crystal; symmetry; functional; remark; hole mass (harmonic mean over directions) [m_e]
Rb₃Ag₃As₂; R-3m; r2SCAN; doubtful; 0.892